Simulation summary

orthorhombic V3(PO4)2 (vanadium(II) phosphate) in Cmce, No. 64 / DFT-HSE06 / energy of formation: -2.50 eV per atom
monoclinic ordered BeGeAs1.5P0.5 in C2, No. 5 / DFT-r2SCAN / volume: 19.2 Å³ per atom